Simulation summary

Compound	Symmetry	Case	Method	Remark	Result
β-Ga2O3	C2/m, monoclinic	O interstitial next to Zr at the Ga position	DFT (r2SCAN)	-	association energy (energy cost of separating the pair) for (Zr_Ga-O_i)^•• formed from Zr_Ga^• + O_i^• -0.07 eV; association energy (energy cost of separating the pair) for (Zr_Ga-O_i)^• formed from Zr_Ga^• + O_i^× 0.56 eV; association energy (energy cost of separating the pair) for (Zr_Ga-O_i)′ formed from Zr_Ga^• + O_i′′ 2.19 eV
HfO2	Pca21	vacancy of Hf next to a vacancy of O	hybrid DFT (HSE06)	the host may rearrange around v_Hf–v_O(+1); the host may rearrange around v_Hf(-1); v_Hf can rearrange into a lower defect	association energy (energy cost of separating the pair) for (Va_Hf-Va_O)^• formed from Va_Hf′ + Va_O^•• 1.78 eV
quartz (SiO2)	P3221, trigonal	Mg at the Si position next to F at the O position	hybrid DFT (HSE06)	the host may rearrange around F_O–Mg_Si(+2); the host may rearrange around Mg_Si(+1); a lower state of Mg_Si(+1) may be missing	association energy (energy cost of separating the pair) for p-type limit, EF = Ev 1.47 eV
α-Al2O3	R-3c, rhombohedral	vacant O site next to Ge at the Al position	PBE0	Ge_Al–v_O(-3) can rearrange into a lower defect; Ge_Al–v_O can rearrange into a lower defect; some electrons of Ge_Al(-3) may be the host's own	association energy (energy cost of separating the pair) for (Ge_Al-Va_O)′′′ formed from Ge_Al′′′ + Va_O^× 3.35 eV
monoclinic ZrO2	-	oxygen divacancy	DFT (r2SCAN)	-	association energy (energy cost of separating the pair) for (Va_O-Va_O)′′ formed from Va_O′ + Va_O′ 0.22 eV
cubic GaAs	-	vacant As site next to B at the Ga position	hybrid DFT (HSE06)	B_Ga–v_As can rearrange into a lower defect; v_As can rearrange into a lower defect	association energy (energy cost of separating the pair) for (B_Ga-Va_As)^••• formed from B_Ga^× + Va_As^••• 0.17 eV; association energy (energy cost of separating the pair) for (B_Ga-Va_As)^• formed from B_Ga^× + Va_As^• 0.08 eV
rutile GeO2	P42/mnm	F on O's site next to a vacancy of Ge	hybrid DFT (HSE06)	the host may rearrange around F_O–v_Ge(0); F_O–v_Ge can rearrange into a lower defect; the host may rearrange around v_Ge(-1); v_Ge can rearrange into a lower defect	association energy (energy cost of separating the pair) for (F_O-Va_Ge)^× formed from F_O^• + Va_Ge′ 1.83 eV
BN	F-43m	Si on B's site next to Si on B's site	hybrid DFT (HSE06)	-	association energy (energy cost of separating the pair) for (Si_B-Si_B)^•• formed from Si_B^• + Si_B^• -0.87 eV; association energy (energy cost of separating the pair) for (Si_B-Si_B)^• formed from Si_B^× + Si_B^• 0.85 eV; association energy (energy cost of separating the pair) for (Si_B-Si_B)^× formed from Si_B′ + Si_B^• 2.20 eV
diamond cubic Si	Fd-3m, cubic	Te at a substitutional site next to N at a substitutional site	hybrid DFT (HSE06)	-	association energy (energy cost of separating the pair) for p-type limit, EF = Ev 1.29 eV; association energy (energy cost of separating the pair) for EF = Ev + Eg/2 2.32 eV; association energy (energy cost of separating the pair) for n-type limit, EF = Ec 2.14 eV; association energy (energy cost of separating the pair) for neutral pair from neutral constituents 2.35 eV
4H-SiC	P63mc	Ge on Si's site next to interstitial F	hybrid DFT (HSE06)	-	association energy (energy cost of separating the pair) for (Ge_Si-F_i)^• formed from Ge_Si^× + F_i^• -0.06 eV; association energy (energy cost of separating the pair) for (Ge_Si-F_i)′ formed from Ge_Si^× + F_i′ 0.08 eV
alpha-SnO	P4/nmm, tetragonal	K at the Sn position next to F at the O position	DFT (r2SCAN)	-	association energy (energy cost of separating the pair) for (F_O-K_Sn)^× formed from F_O^• + K_Sn′ 0.57 eV
InGaZnO4 (indium gallium zinc oxide)	P2/m, monoclinic	vacant O site next to Al at the Ga position, an ordered alloy	PBE0	-	association energy (energy cost of separating the pair) for (Al_Ga-Va_O)^•• formed from Al_Ga^× + Va_O^•• 0.09 eV; association energy (energy cost of separating the pair) for (Al_Ga-Va_O)^× formed from Al_Ga^× + Va_O^× 0.06 eV
ordered Hf0.5Zr0.5O2	Pc, monoclinic	Si at the Hf position next to F at the O position, an ordered alloy	hybrid DFT (HSE06)	-	association energy (energy cost of separating the pair) for (F_O-Si_Hf)^• formed from F_O^• + Si_Hf^× 0.81 eV
zinc-blende InP	F-43m, cubic	Zn at the In position next to Sn at the In position	hybrid DFT (HSE06)	-	association energy (energy cost of separating the pair) for (Sn_In-Zn_In)^× formed from Sn_In^• + Zn_In′ 0.30 eV
wurtzite GaN	-	Be interstitial defect next to Li at the Ga position	hybrid DFT (HSE06)	Li_Ga–Be_i(0) can rearrange into a lower defect; Li_Ga–Be_i(0) is lower with its parts further apart; Li_Ga–Be_i can rearrange into a lower defect	association energy (energy cost of separating the pair) for EF = Ev + Eg/2 3.74 eV; association energy (energy cost of separating the pair) for n-type limit, EF = Ec 3.74 eV; association energy (energy cost of separating the pair) for neutral pair from neutral constituents 8.38 eV
beta-Si3N4	P63/m	Hf on Si's site next to interstitial O	hybrid DFT (HSE06)	-	association energy (energy cost of separating the pair) for p-type limit, EF = Ev 0.94 eV; association energy (energy cost of separating the pair) for neutral pair from neutral constituents 1.01 eV
bixbyite In2O3	-	Mo at the In position next to Mg at the In position	hybrid DFT (HSE06)	-	association energy (energy cost of separating the pair) for EF = Ev + Eg/2 1.22 eV; association energy (energy cost of separating the pair) for n-type limit, EF = Ec 0.57 eV; association energy (energy cost of separating the pair) for neutral pair from neutral constituents 2.41 eV
C	Fd-3m	B on C's site next to a vacancy of C	hybrid DFT (HSE06)	B_C–v_C(-3) may not be converged	association energy (energy cost of separating the pair) for n-type limit, EF = Ec -1.00 eV
wurtzite AlN	-	Ti at the Al position next to Be at the Al position	hybrid DFT (HSE06)	-	association energy (energy cost of separating the pair) for (Be_Al-Ti_Al)^• formed from Be_Al^× + Ti_Al^• 0.09 eV; association energy (energy cost of separating the pair) for (Be_Al-Ti_Al)^× formed from Be_Al′ + Ti_Al^• 0.69 eV; association energy (energy cost of separating the pair) for (Be_Al-Ti_Al)′ formed from Be_Al′ + Ti_Al^× 0.18 eV; association energy (energy cost of separating the pair) for (Be_Al-Ti_Al)′′ formed from Be_Al′ + Ti_Al′ -0.43 eV
2H-MoS2	-	C at the S position next to C at the S position	hybrid DFT (HSE06)	-	association energy (energy cost of separating the pair) for p-type limit, EF = Ev 0.72 eV; association energy (energy cost of separating the pair) for EF = Ev + Eg/2 0.92 eV; association energy (energy cost of separating the pair) for n-type limit, EF = Ec 0.72 eV; association energy (energy cost of separating the pair) for neutral pair from neutral constituents 0.72 eV
CuAu-I ordered In0.5Ga0.5As	P-4m2, tetragonal	Zn at the Ga position next to Be at the Ga position, an ordered alloy	hybrid DFT (HSE06)	-	association energy (energy cost of separating the pair) for (Be_Ga-Zn_Ga)′′ formed from Be_Ga′ + Zn_Ga′ -0.26 eV